Computed values

(101) face of α-cristobalite SiO2 carrying 2.4 OTMS and 2.4 OH per nm², one impact of a neutral 50 eV Ar atom, incident along the normal, on a line that passes 1.79 Å from H 0.4 Å above the top and 1.19 Å from H 0.1 Å below the top, slab at 0 K, at the moment of the greatest force on the projectile by PBEsol on r²SCAN geometries (remark: not checked against measurements; one trajectory, not a mean) -> P.E. w.r.t. the resting slab and a non-interacting projectile 23.47 eV
HfO2 (Pca2_1), C–C complex (C_O–C_O), charge -1, spin 1/2, on the O site with 4 Hf at a mean 2.18 Å and the O site with 4 Hf at a mean 2.18 Å, about C1 symmetry, nucleus: O with 4 Hf at 2.12 to 2.22 Å, 2.83 Å from the atom with the most spin by HSE06 (remark: the electron may be partly the host's own) -> ¹⁷O principal hyperfine coupling constant (smallest in magnitude) -4.73 MHz, ¹⁷O principal hyperfine coupling constant (middle by magnitude) -4.85 MHz, ¹⁷O principal hyperfine coupling constant (largest in magnitude) -9.63 MHz, core-polarisation term of the isotropic ¹⁷O HFCC 1.02 MHz